Calculated properties

Compound; Symmetry; Theory; Remark; E_f [eV atom⁻¹]
trigonal BaIrSbO6; P312; HSE06; -; -1.56
monoclinic Pd4AuSn; C2/m; OFR2; doubtful: it includes the strain energy of another functional's geometry; -0.33
tetragonal Ir5CuAl4; P4/mmm; PBEsol; -; -0.72
monoclinic Y2Au2Hg3; C2/m; PBEsol; -; -0.59
orthorhombic Er4Co4B3C; Fmmm; MACE-MPA-0 (machine-learned potential); -; -0.17
tetragonal Ti2Rh4Ni2B; I4/mmm; HSE06; doubtful: it includes the strain energy of another functional's geometry; -0.75
tetragonal V5Mo4; I4/mmm; optPBE-vdW; doubtful: it includes the strain energy of another functional's geometry; -0.10
HfZn3Ga3; R-3m; OFR2; -; -0.19
orthorhombic GaAl3PSb3; Amm2; LDA; doubtful: it includes the strain energy of another functional's geometry; -0.20
orthorhombic Mn5Ga6; Immm; PBEsol; -; -0.10
tetragonal Sr3CaZn2; P4/mmm; HSE06; doubtful: it includes the strain energy of another functional's geometry; -0.09
tetragonal SrAgZnSi2; I-4m2; OFR2; doubtful: it includes the strain energy of another functional's geometry; -0.34